DFT results

At the SevenNet-l3i5 (machine-learned potential) level, substitutional Co on the Ge site in orthorhombic MgGeN2 (space group Pna2_1, orthorhombic) (on 1 of 8 sublattice sites) shows a substitution energy of 3.21 eV. According to DFT-r2SCAN, Ti substituting for V in CoVO4 (space group C2/m) (1 in 6) has a substitution energy of -0.46 eV.